With DFT (PBEsol), we obtain for Al8AsP3Sb4 (C2) a formation energy of -0.3 eV per atom.